DFT results

clean AlN(10-10), surface Al atom (bonded to H and 3 N; 0.1 Å above the adsorbate-free surface's top heavy atom) beside reacted SiH3(NMe2) (split into C2H8NSi (on Al and N) and H (on Al)), adsorbed at an areal density of 1.08/nm²
functional: HSE06 ΔSCF on r2SCAN+rVV10 geometries
remark: its lab check passed, but had no case like this; its calibration, in a metal, may not carry over; other products may be lower
core-level Al 2p3/2 binding energy (from the vacuum level of the adsorbate-free surface, calibrated to one measured line): 77.93 eV

a-Al2O3 (7.2 F/nm²), surface Al atom (bonded to 2 F and O, and to Cl of the adsorbate; 0.2 Å above the adsorbate-free surface's top heavy atom) beside reacted SiHCl3 (split into Cl2HSi (on O) and Cl (on Al)), adsorbed at an areal density of 0.90/nm²
functional: HSE06 ΔSCF on r2SCAN+rVV10 geometries
remark: its lab check passed, but had no case like this; one small patch, and a learned potential made the glass; the surface is metastable, as it has a lower form; its calibration, in a metal, may not carry over; other products may be lower
core-level Al 2p3/2 binding energy (from the vacuum level of the adsorbate-free surface, calibrated to one measured line): 80.84 eV

bare Al(111), Al atom (in CH3Al; bonded to C, and to 3 Al of the surface) of the adsorbed product of the step AlMe2* → AlMe* + Me* (earlier: AlMe3 monomer dissociates at its bond to Me), coverage 0.91 per nm²
functional: r2SCAN ΔSCF on r2SCAN+rVV10 geometries
remark: its lab check passed, but had no case like this; the product may have lower forms
core-level Al 2p3/2 binding energy (from the Fermi level, calibrated to one measured line): 72.43 eV
core-level Al 2p3/2 binding-energy shift (relative to the substrate's own line): -0.22 eV
initial-state part of the Al 2p3/2 shift (relative to the substrate's own line): -0.20 eV
final-state (screening) part of the Al 2p3/2 shift (relative to the substrate's own line): -0.02 eV